TiRhAs (F-43m) was studied in DD-r2SCANH, where its calculated band gap Eg equals 1.38 eV.

SnCd4Se5 (I-4) (+3% equibiaxial strain in (001)) was studied in r2SCAN, where its calculated band gap Eg equals 1.53 eV.

Experimentally, unstrained BiSeBr (Pnma) has an optical gap of 1.5 eV (light polarised E parallel to c). Within rVV10, BiSeBr (P63mc) (+2.25% biaxial strain in the (0001) plane, other dimensions held) is found to have a calculated band gap Eg of 1.08 eV.

CaAlAs (I4/mmm) was studied in PBEsol, where its calculated band gap Eg equals 0.00 eV.

When NbRh (L1_0, P4/mmm) is measured, the band gap is 0 eV (a metal, no gap). NbRh (P21/m) was studied in WC, where its calculated band gap Eg equals 0.00 eV.

Y2Sb (P4/nmm) was studied in HSE06, where its calculated band gap Eg equals 0.00 eV.

Within HISS, In3P2As (C222) is found to have a calculated band gap Eg of 1.35 eV.

BaAuAl2Ge (I4mm) was studied in OFR2, where its calculated band gap Eg equals 0.00 eV.

Within HSE06, AgZrZn2 (P4/mmm) is found to have a calculated band gap Eg of 0.00 eV.

Within HSE06, ordered Ge0.75Si0.25O2 (Cmmm) is found to have a calculated band gap Eg of 4.40 eV.

barium hexafluoroiridate(IV) (R-3m) (+1.5% equibiaxial strain in (11-20)) was studied in HSE06, where its calculated band gap Eg equals 2.05 eV.

Within HISS, ordered Cd0.5Mg0.5Se0.25S0.75 (C2) is found to have a calculated band gap Eg of 3.51 eV.